Computed values

According to PBEsol+DMFT, a neutral Sb vacancy (next to 10 Zr) in Zr10MnSb5 [C2] (32-atom cell) has a maximum dynamically screened moment of a d shell in the paramagnetic state of 2.555 μB and a largest instantaneous d-shell magnetic moment of 3.070 μB.
At the LDA level, a neutral Na monovacancy (site 1 of 2) in Cl₆LiNa₂Tl [No. 146] (40-atom cell, from the pure elements) (remark: doubtful: it includes the strain energy of another functional's geometry) shows a ΔEf of 5.34 eV.
At the HSE06 level, a neutral O interstitial defect in Co₃IrSi₂ [No. 26] (24-atom cell) shows a DOS within ~0.4 eV of EF of 0.231 states/eV per atom, a near-EF spin polarization of 10.53 %, a net magnetic moment of the simulation cell (spin only) of 14.32 μB and a maximum spin magnetic moment on a single atom of 1.857 μB.
According to PBEsol, Nb substituting for Ta in TaCo3 [I4/mmm] (1 in 8) has a DOS within ~0.4 eV of EF of 1.216 states/eV per atom, a near-EF spin polarization of -27.81 %, a net magnetic moment of the simulation cell (spin only) of 16.03 μB and a maximum spin magnetic moment on a single atom of 0.907 μB.
According to HSEsol, a neutral O interstitial in FePd8 [I4/mmm] (27-atom cell) (remark: doubtful) has a net magnetic moment of the simulation cell (spin only) of 20.54 μB.
According to HSEsol, Al₂Au₈Mg [No. 12] has a theoretical band gap of 0.00 eV.
According to r²SCAN, the Hf₄N₄Ti (001) surface [No. 87] (4.5 Å film) has a theoretical band gap of 0.00 eV.
At the r2SCAN+SOC level, As substituting for Sb in ScPd6Sb [P4/mmm] (1 in 4) shows a DOS within ~0.4 eV of EF of 0.438 states/eV per atom.
At the HSE06 level, the (11-20) surface of Cs4KH5 [R-3m] (6.5 Å film) shows a theoretical band gap of 2.68 eV.
According to SevenNet-l3i5 (machine-learned potential), As₂P₁₀Ru₄Y [No. 1] has an incompressibility of 158 GPa.
At the r2SCAN+SOC level, RhSnZr₆ [No. 200] shows a DOS within ~0.4 eV of EF of 1.086 states/eV per atom.
According to HSE06, a neutral Cd interstitial in KAg3CdC6N6 [P312] (34-atom cell) has a maximum atomic displacement in the host lattice of 0.130 angstrom.